Crystal & System & Functional & Remark & net growth per cycle (GPC) of Ir at 100 °C [atoms/nm²] \\
\hline
thermal ALD of iridium from cyclopentadienylbis(ethylene)iridium(I) and H2O on Ir(211) & doses: 10 Pa for 2 s then 100 Pa for 10 s, with 5 s purges & a mean-field microkinetic model on optB88-vdW//rev-vdW-DF2 (worse than guessing on published processes) & this model missed its lab check; every site acts as a step edge in the model; the precursor already loosens a ligand as it lands; the model has no sink for the precursor's carbon, so any that stays limits growth; no growth of Ir, with solid C favoured; that may be false, as this functional puts deposition too far uphill; not yet steady & 0.048 \\